{"compound": "NC–Si–NH–Si(O)–F dimers at −2% strain", "method": "r²SCAN ΔSCF with a full core hole", "N 1s shift [eV]": -1.03, "Si 2p shift of the left atom [eV]": 1.29}
{"compound": "Si–Si dimer with its dangling bonds capped by –F (left) and –NH₂ (right) under an applied strain of −1%", "method": "VASP (PBE, half hole)", "N 1s shift [eV]": -0.15}